Simulation summary

| formula | system | functional | remark | mean energy of the V d level in the conduction band relative to the VBM [eV] | lower edge of the resonant V d level in the CB with respect to the VBM [eV] | top of the V d states in the conduction band, measured from the valence band maximum [eV] | filling fraction of the V d band within the conduction band [%] | fraction of the conduction-band V d level localized on V [%] |
|---|---|---|---|---|---|---|---|---|
| 2H-WS2 (P63/mmc) with V on 4.17% of the W sites (7.7×10²⁰ cm⁻³) | bulk layered crystal, periodic array of neutral dopants, at the undoped r2SCAN+rVV10 lattice, no spin-orbit coupling | LAK on r²SCAN+rVV10 geometries | not checked against measurements | 1.79 | 1.28 | 2.32 | 0.0 | 32 |